NiSi2 [Fm-3m], Co on Ni's site; PBEsol (remark: not checked against measurements; the real crystal may never be dilute in its defects); formation energy relative to that of Co's most stable site (extreme Ni-rich limit, where a native defect costs no energy) 0.00 eV; formation energy relative to that of Co's most stable site (extreme Si-rich limit, where a native defect costs no energy) 0.00 eV; formation energy relative to that of Co's most stable site (chemical potentials midway between their two extremes) 0.00 eV
Ni₂Al₃ [#164], cobalt at an interstitial site; r2SCAN (remark: not checked against measurements; it's magnetic in only some functionals); formation energy relative to that of Co's most stable site (extreme Ni-rich limit, where a native defect costs no energy) 0.00 eV; formation energy relative to that of Co's most stable site (extreme Al-rich limit, where a native defect costs no energy) 0.55 eV; formation energy relative to that of Co's most stable site (chemical potentials midway between their two extremes) 0.06 eV